First-principles data

Ru3VZr2Si3 (space group Amm2), +4.5% uniaxial strain parallel to [001]; PBEsol; V/N 15.0 Å³ per atom
MgP2Mo2O10 (space group P1); PBE; V/N 12.7 Å³ per atom
NiIrMn6 (space group P-6m2); r²SCAN; V/N 10.9 Å³ per atom
Nb4AsP3 (space group C2), under biaxial strain of +2.25% in the (010) plane; PBE; V/N 16.9 Å³ per atom